crystal & case & functional & remark & ΔΔE_TS (covered − clean, each vs. gas phase) [eV] \\
\hline
dissociation of adsorbed CH3CH(CH3)OH to adsorbed CH3CH(CH2)OH and H on Rh(111) with 1.9 preadsorbed acetylacetonate ligands per nm² & 1.57 nm² cell, acac: acetylacetonate & optB88-vdW//rev-vdW-DF2 & the same calculation in rev-vdW-DF2 missed its lab check on clean surfaces' barriers; the clean surface's cell may differ in width & -0.21 \\